DFT results

1. initially clean Cu(111) surface with I at a coverage of 1.5 × 10¹⁴ cm⁻², recoil ejection of I from the surface, 3.231 eV primary knock-on atom I in the topmost position, 3 I–Cu bonds to the slab, directed along the normal toward vacuum, 0.66 nm² cell, 0 K, one simulation: r2SCAN molecular dynamics local moment μ_I (within atomic spheres, t = 24.49 fs) 0.00 μB, local moment μ_I (within atomic spheres, t = 53.04 fs) 0.00 μB, local moment μ_I (within atomic spheres, t = 87.46 fs) 0.00 μB, local moment μ_I (within atomic spheres, t = 123.33 fs) 0.00 μB, local moment μ_I (within atomic spheres, t = 177.14 fs) 0.33 μB